compound	case	functional	remark	result
thermal ALD of Ir on Ir(111) using Ir(acac)3 and H2O2	doses: 10 Pa for 2 s then 100 Pa for 10 s, with 5 s purges, acac: acetylacetonate	a mean-field microkinetic model on r2SCAN+rVV10//rev-vdW-DF2 (worse than guessing on published processes)	this model missed its lab check; the model has no sink for the precursor's carbon, so any that stays limits growth; no growth of Ir, with solid IrO2 favoured; that may be false, as this functional puts deposition too far uphill	net Ir growth per cycle at 100 °C 0.00 atoms/nm²
IrCl3–purge–SiH3CH3–purge sequence for thermal ALD of IrSi on the Si-terminated IrSi(011) substrate (lattice constants b < a < c)	doses: 10 Pa for 2 s then 100 Pa for 10 s, with 5 s purges	a mean-field microkinetic model on RPBE//rev-vdW-DF2 (worse than guessing on published processes)	this model missed its lab check; growth from the precursor alone may be false; some by-products' volatility is assumed; saturation is unsure, as dense layers rebuild the surface; unlimited, CVD-like growth from an endless supply of gas, off the film's composition	net Ir growth per cycle at 200 °C 170 atoms/nm²; net Si growth per cycle at 200 °C 1.0 atoms/nm²; net Ir growth per cycle at 300 °C 9400 atoms/nm²; net Si growth per cycle at 300 °C 89 atoms/nm²; net Ir growth per cycle at 400 °C 84000 atoms/nm²; net Si growth per cycle at 400 °C 230 atoms/nm²